First-principles data

According to rev-vdW-DF2, loss of one H atom from adsorbed AlH(CH3) to the surface, forming Al(CH3)* and H*, on Al-terminated Al3Ti(110) has a r(Al···H) of the scissile bond in the transition structure of 2.33 angstrom, a modulus of the imaginary harmonic frequency of the transition structure on a rigid slab of 380 cm^-1, a net Bader charge of the adsorbate at the transition state of -0.76 e and a ZPE correction to the forward barrier of -0.06 eV.
At the rev-vdW-DF2 level, the reaction AlH3I* + TiI3* → TiHI3* + AlH2I* on Al-terminated γ-TiAl(110) (remark: the saddle is only one stage's, and another may be higher; DFT didn't follow the whole path) shows a r(Al···H) of the scissile bond in the transition structure of 2.70 angstrom, a H–Ti distance in the transition state, forming bond of 2.02 angstrom, a modulus of the imaginary harmonic frequency of the transition structure on a rigid slab of 242 cm^-1, a net Bader charge of the adsorbate at the transition state of -2.79 e and a ZPE correction to the forward barrier of -0.07 eV.
According to rev-vdW-DF2, the reaction AlH3(N(CH3)3)* → AlH2(N(CH3)3)* + H* on Al/Ni-terminated NiAl(110) precovered with 8.5 CO per nm² (in-plane cell area 0.94 nm²) (remark: the saddle has no imaginary mode on a rigid slab; the layer rearranges into a higher form than its reference, and a lower one may exist) has a r(Al···H) of the scissile bond in the transition structure of 1.96 angstrom, a net Bader charge of the adsorbate at the transition state of 0.25 e and a ZPE correction to the forward barrier of -0.01 eV.
At the rev-vdW-DF2 level, the dissociation of adsorbed AlHF into adsorbed AlF and H on Ru(0001) shows a r(Al···H) of the scissile bond in the transition structure of 2.40 angstrom, a modulus of the imaginary harmonic frequency of the transition structure on a rigid slab of 418 cm^-1 and a net Bader charge of the adsorbate at the transition state of 0.79 e.
According to rev-vdW-DF2, the reaction AlH3I* → AlH2I* + H* on Al-terminated θ-CuAl2(001) has a r(Al···H) of the scissile bond in the transition structure of 4.10 angstrom, a modulus of the imaginary harmonic frequency of the transition structure on a rigid slab of 381 cm^-1 and a ZPE correction to the forward barrier of -0.06 eV.
According to rev-vdW-DF2, the surface reaction AlH3Cl* + CoCl* ⟶ AlH2Cl* + CoHCl* on the Al/Co-terminated CoAl(110) slab has a r(Al···H) of the scissile bond in the transition structure of 2.75 angstrom, a H–Co distance in the transition state, forming bond of 1.98 angstrom, a modulus of the imaginary harmonic frequency of the transition structure on a rigid slab of 951 cm^-1, a net Bader charge of the adsorbate at the transition state of -0.72 e and a ZPE correction to the forward barrier of -0.05 eV.
According to rev-vdW-DF2, AlH* → Al* + H* on Mo(110) has a r(Al···H) of the scissile bond in the transition structure of 2.25 angstrom, a modulus of the imaginary harmonic frequency of the transition structure on a rigid slab of 480 cm^-1, a net Bader charge of the adsorbate at the transition state of 0.21 e and a ZPE correction to the forward barrier of -0.04 eV.
At the rev-vdW-DF2 level, the reaction AlH2(Cp)* → AlH(Cp)* + H* on Al-terminated Al3Ta(110) shows a r(Al···H) of the scissile bond in the transition structure of 3.10 angstrom, a modulus of the imaginary harmonic frequency of the transition structure on a rigid slab of 391 cm^-1, a net Bader charge of the adsorbate at the transition state of -1.23 e and a ZPE correction to the forward barrier of -0.08 eV.